Computed values

- Sc4BC (P-4m2, No. 115), m/n superlattice, m = 2, n = 2: PET-MAD-S 1.6 (machine-learned potential) bulk modulus 53 GPa
- Hf3Zr3Ge2N (P-31m, No. 162), m/n superlattice, m = 2, n = 2: PET-MAD-S 1.6 (machine-learned potential) bulk modulus 105 GPa
- TlRbLi2TeSe (Pm, No. 6), m/n superlattice, m = 2, n = 2: MACE-MPA-0 (machine-learned potential) bulk modulus 18 GPa
- potassium rubidium titanium chloride (KRbTiCl5) (Pmmm, No. 47), m/n superlattice, m = 1, n = 1: MACE-MPA-0 (machine-learned potential) bulk modulus 15 GPa
- ytterbium palladium antimonide (YbPdSb) (F-43m, No. 216): DFT (r2SCAN) bulk modulus 83 GPa
- barium iron cobalt phosphide (BaFeCoP2) (I-4m2, No. 119): MACE-MPA-0 (machine-learned potential) bulk modulus 95 GPa
- francium zinc cadmium arsenide (Fr2ZnCdAs2) (P-6m2, No. 187), m/n superlattice, m = 1, n = 1: PET-MAD-S 1.6 (machine-learned potential) bulk modulus 30 GPa
- La2NiCuAs2 (P-6m2): SevenNet-l3i5 (machine-learned potential) bulk modulus 83 GPa
- SnPbSb2O4ICl (Amm2, No. 38), m/n superlattice, m = 1, n = 1: DFT (PBEsol) (remark: doubtful: it relaxed to a cell whose proportions differ from the given one's by over 8%) bulk modulus 39 GPa
- hafnium zirconium nitride (Hf3Zr3N2) (R32, No. 155), m/n superlattice, m = 1, n = 1: SevenNet-l3i5 (machine-learned potential) bulk modulus 134 GPa
- Hf2SiGeO8 (P2/c), 2 + 2 superlattice: MACE-MPA-0 (machine-learned potential) bulk modulus 208 GPa
- Ta-Al-Ga compound Ta6AlGa (Amm2, No. 38), m/n superlattice, m = 1, n = 1: PET-OMAD-S (machine-learned potential) bulk modulus 176 GPa